First-principles data

Within r2SCAN+rVV10, AuSrH₃ (R3m, rhombohedral) is found to have a computed Eg (direct) of 2.686 eV.

AuAgBa₂O₄ (C2/m, monoclinic) was studied in B1WC (remark: doubtful: the cell and its end members may not have kept one structure), where its alloy formation enthalpy from the C2/m parent compounds BaAuO₂ and BaAgO₂ equals 54.67 meV/atom.

Ca3La2 (R-3m) (at 4 GPa) was studied in r2SCAN meta-GGA, where its N(E) within ~0.2 eV of EF equals 1.207 states/eV per atom.

Within r2SCAN meta-GGA, PbZr₂Ba₃O₉ (P3̄m1, trigonal) (remark: without LO-TO splitting) is found to have a top zone-centre optical mode of 774 1/cm.